Task: estimate the DFT-PBEsol result for a (11-20)-oriented LaYNi4Sn2 surface in P-6m2 (d_slab = 8.7 Å).
Answer: work function 3.9 eV

Q: What does hybrid DFT (HSE06) give for a Te_Se^{0} center (site 1 of 2) in MoSeTe in P-3m1 (36-site supercell)?
A: The computed maximum gap around the Fermi energy is 0.916 eV and the computed energy separation between the highest filled and lowest empty states is 0.916 eV.

Q: What does HISS give for Sb substituting for Bi in Mg2YBiO6 in R3 (1 in 4)?
A: The computed maximum gap around the Fermi energy is 4.314 eV and the computed energy separation between the highest filled and lowest empty states is 4.314 eV.

Q: What does BEEF-vdW give for HfZrSn2S8 in P2/m?
A: The formation energy from the elements is -1.0 eV per atom.

Task: estimate the DFT (r2SCAN) result for the (110) surface of NbNiSn in F-43m (12.6 Å film).
Answer: work function 4.6 eV

Task: estimate the hybrid DFT (HSE06) result for an As_P center in AgZrPO5 in C2/c (site fraction 1/4).
Answer: computed maximum gap around the Fermi energy 4.491 eV and computed energy separation between the highest filled and lowest empty states 4.491 eV

Q: What does HSE06+D3 give for Sn2TeSe6 in C2/m?
A: The computed bandgap energy is 0.7 eV.

Q: What does hybrid DFT (HSE06) give for B2 BeTi?
A: The computed energy separation between the highest filled and lowest empty states is 0.000 eV.

Q: What does hybrid DFT (HSE06) give for HfWTi2C4 in R-3m?
A: The density of states N(E) averaged over approximately EF ± 0.4 eV is 0.197 states/eV per atom.

In the lab, undoped AgGaSe2 (chalcopyrite, I-42d) shows a band gap of 1.8 eV (298 K, direct).
Task: estimate the r2SCAN+rVV10+SOC result for a Pb_Ga center in chalcopyrite silver gallium diselenide (site fraction 1/8).
Answer: computed maximum gap around the Fermi energy 0.446 eV and computed energy separation between the highest filled and lowest empty states 0.000 eV

Q: What does DFT-PBEsol give for NaAgGa2Te4 in I-4?
A: The average electron effective mass is 0.10 m0.

Q: What does PET-OMat-S (machine-learned potential) give for MnFe2Al3 in P4/mmm?
A: The elastic tensor component C44 is 130.2 GPa, the polycrystalline Poisson's ratio ν (Hill average) is 0.277, the aggregate compressional wave velocity VP is 6.849 km/s, the vt (polycrystal) is 3.804 km/s and the elastic Debye temperature θD is 548.2 K.

Task: estimate the DFT-PBEsol result for Ga substituting for Zn in Fe3ZnC in Pm-3m (1 in 8).
Answer: ΔE_sub -0.6 eV

Q: What does TASK give for a (010)-oriented CrGa2Sb2 surface in Ibam (d_slab = 11.7 Å)?
A: The net magnetic moment μ is 0.6 Bohr magnetons per atom.

Q: What does HSEsol give for a slab model of the (11-20) surface of PdAuCuSn2 (roughly 9 angstroms thick, using the ordered phase's crystallographic axes)?
A: The density of states N(E) averaged over approximately EF ± 0.2 eV is 0.299 states/eV per atom.

Q: What does DFT (r2SCAN) give for K2P3 in Fddd?
A: The lattice constant a is 8.341 Å, the b lattice parameter is 14.80 Å and the cell length c is 18.68 Å.

Q: What does DFT (r2SCAN) give for a (110)-oriented Ag4CuZn5 surface in P4/mmm (d_slab = 6.3 Å)?
A: The work function is 4.5 eV.

Q: What does DFT (r2SCAN) give for TaNb5W4Mo2 in I4mm?
A: The mean atomic volume is 17 Å^3/atom.

Q: What does hybrid DFT (HSE06) give for a Mg_Ag center in Au5Ag in Cmmm (site fraction 1/6) (remark: doubtful)?
A: The ΔE_sub is -1.4 eV.

Task: estimate the SOGGA result for Ni6Cu5Al in Immm.
Answer: density of states N(E) averaged over approximately EF ± 0.4 eV 1.126 states/eV per atom

Q: What does DFT-PBEsol give for an isolated sheet of CdCl2-type cobalt dichloride (2-layer)?
A: The highest spin magnetic moment among all atomic sites is 2.516 Bohr magnetons.

Task: estimate the DFT (r2SCAN) result for the (10-10) surface of Cu2Si in P-62m (9.9 Å film).
Answer: surface energy γ 1.2 J/m2

Task: estimate the SevenNet-l3i5 (machine-learned potential) result for Hf6NO in R-3 (remark: without LO-TO splitting).
Answer: ω_max(Γ) 333 cm-1

Q: What does LDA+U give for a (10-10)-oriented Ba2NiF6 surface in P-3m1 (d_slab = 9.9 Å)?
A: The highest spin magnetic moment among all atomic sites is 1.745 Bohr magnetons.

Q: What does Hartree-Fock give for Cu4ZnCdGe2Se8 in Amm2 (remark: doubtful: it includes the strain energy of another functional's geometry)?
A: The mixing energy relative to Cu2ZnGeSe4 and Cu2CdGeSe4 in the Fmm2 structure is 5.057 meV atom⁻¹.

Task: estimate the rMS-RPBEl result for the (10-10) surface of Pt8Ag in P-31m (8.3 Å film).
Answer: computed bandgap energy 0.0 eV

Q: What does DFT (r2SCAN) give for Y4SeS7 in P1?
A: The reciprocal of the direction-averaged inverse hole effective mass is 0.855 m0, the VRH shear modulus G is 31.38 GPa, the aggregate Young's modulus Y (VRH) is 82.50 GPa, the mixing energy relative to YS2 and YSe2 in the C2/m structure is 11.90 meV atom⁻¹, the polycrystalline Poisson's ratio ν (Hill average) is 0.315 and the aggregate compressional wave velocity VP is 5.458 km/s.

Task: estimate the MACE-MPA-0 (machine-learned potential) result for V2WB6 in P6/mmm.
Answer: mean atomic volume 8 Å^3/atom

Task: estimate the DFT (r2SCAN) result for Ti3Ni4Bi4 in I-42m.
Answer: reciprocal of the direction-averaged inverse hole effective mass 0.792 m0

Task: estimate the DFT (r2SCAN) result for a (100)-oriented Ti3Sn2N5 surface in C2/m (d_slab = 10.0 Å).
Answer: density of states N(E) averaged over approximately EF ± 0.2 eV 0.217 states/eV per atom

Task: estimate the DFT (r2SCAN) result for K substituting for Ta in theta-TaN in P-6m2 (1 in 18).
Answer: ΔE_sub 7.5 eV

Q: What does TM give for the (100) surface of Y3Sc2InN6 in C2/m (5.0 Å film) (remark: doubtful: it includes the strain energy of another functional's geometry)?
A: The surface energy γ is 3.0 J/m2.